DFT results

| formula | system | functional | remark | result |
|---|---|---|---|---|
| the first intermediate in the aqueous cleavage of the Si-N bond of Si(NH2)2-NH in the ring Si(NH2)2NH(SiH2NH)2 (a cluster model of silicon nitride) by F⁻ | 3 further explicit waters, etchant at 1 mol/L, associative path; at this point: adduct | B3LYP-D4/C-PCM | - | Si–N distance to the leaving group 1.756 Å; new-bond length d(Si–F) 1.850 Å; entering group–reaction centre–leaving group bond angle 87 deg |
| the second transition state in the aqueous cleavage of the Si-N bond of Si(OH)3-NH2 (a cluster model of silicon nitride) by HF | 3 further explicit waters, etchant at 1 mol/L, associative path; at this point: Si-N breaks | B3LYP-D4/C-PCM | - | Si–N distance to the leaving group 2.664 Å; abs(ν_imag) 86 1/cm |
| gas-phase reaction Si(CH3)3(NHSi(CH3)3) + cyclo[NHSiH2NHSiH2] → Si(CH3)3(NHSiH2NHSiH2NHSi(CH3)3) | second reactant: a molecular model of a silazane ring of two Si; surface modeled: silicon nitride | ωB97X-D3(BJ) | a structure keeps a stray imaginary mode | reacting Si-N bond distance in reactant 2 1.73 Å; Mayer bond order in reactant 2 of the Si–N bond involved in the reaction 1.05; q_Hirshfeld(Si) at the reaction site in reactant 2 0.42 e |
| Si(NH₂)F₂-NH₂ in water | reactant state, dash marks the bond to be attacked | B3LYP-D4/C-PCM | - | Si–N distance to the leaving group 1.676 Å |
| first intermediate in the aqueous cleavage of the Si-N bond of Si(NH2)2-NH in the ring Si(NH2)2NH(SiH2NH) (a cluster model of silicon nitride) by F⁻ | 3 further explicit waters, etchant at 1 mol/L, associative path; at this point: adduct | B3LYP-D4/C-PCM | - | Si–N distance to the leaving group 1.917 Å; new-bond length d(Si–F) 1.755 Å; entering group–reaction centre–leaving group bond angle 172 deg |
| first transition state in the aqueous cleavage of the Si-N bond of Si(NHSiH3)2(OH)-NHSiH3 (a cluster model of silicon nitride) by H3PO4 with H3O⁺ | 3 further explicit waters, etchant at 1 mol/L, its parts already together, associative path; at this point: Si-O forms | B3LYP-D4/C-PCM | - | Si–N distance to the leaving group 1.712 Å; abs(ν_imag) 59 1/cm; incipient Si–O bond length 2.466 Å; angle between the incoming and leaving groups at the reaction center 77 deg |
| fourth transition state in the aqueous cleavage of the Si-N bond of SiH2(NH2)-NHSiH3 (a cluster model of hydrogen-rich nitride or polysilazane) by HF with H3O⁺ | 3 further explicit waters, etchant at 1 mol/L, its parts already together, associative path; at this point: H transfer | B3LYP-D4/C-PCM | - | Si–N distance to the leaving group 2.061 Å; abs(ν_imag) 255 1/cm |
| second transition state in the aqueous cleavage of the Si-N bond of Si(OH)2-NH in the ring Si(OH)2NH(SiH2NH) (a cluster model of silicon nitride) by HF2⁻ | 3 further explicit waters, etchant at 1 mol/L, associative path; at this point: Si-N breaks | B3LYP-D4/C-PCM | - | Si–N distance to the leaving group 2.321 Å; abs(ν_imag) 111 1/cm |
| second intermediate in the aqueous cleavage of the Si-N bond of Si(NH2)2(OH)-NHSiH3 (a cluster model of silicon nitride) by F⁻ with NH4⁺ | 3 further explicit waters, etchant at 1 mol/L, its parts already together, associative path; at this point: adduct | B3LYP-D4/C-PCM | - | Si–N distance to the leaving group 1.735 Å; new-bond length d(Si–F) 1.717 Å; entering group–reaction centre–leaving group bond angle 91 deg |
| tenth transition state in the aqueous cleavage of the Si-N bond of Si(NH2)3-NHSi(OH)3 (a cluster model of silicon nitride) by water (helped by H3PO4) | 3 further explicit waters, etchant at 1 mol/L, associative path; at this point: Si-N breaks | B3LYP-D4/C-PCM | - | Si–N distance to the leaving group 2.825 Å; abs(ν_imag) 61 1/cm |
| TS1 for H₃PO₄-assisted Si–N hydrolysis of Si(NHSiH₃)₂(OH)-NHSiH₃ (Si3N4 cluster model) in water | 3 further explicit waters, etchant at 1 mol/L, associative path; at this point: Si-O forms | B3LYP-D4/C-PCM | - | Si–N distance to the leaving group 1.844 Å; abs(ν_imag) 82 1/cm; incipient Si–O bond length 2.214 Å; angle between the incoming and leaving groups at the reaction center 81 deg |
| the gas-phase reaction Si(CH3)3(N(CH3)2) + Si(OH)(NH2)3 → Si(CH3)3(OSi(NH2)3) + HN(CH3)2 | second reactant: a molecular model of a silanol on nitride; surface modeled: silicon nitride | ωB97X-D3(BJ) | - | reacting Si-N bond length in reactant 1 1.74 Å; Mayer bond order of the reacting Si-N bond in the first reactant 1.07; first reactant's Hirshfeld charge on silicon 0.41 e; reacting H-O bond distance in reactant 2 0.96 Å; Mayer bond order in reactant 2 of the H–O bond involved in the reaction 0.94 |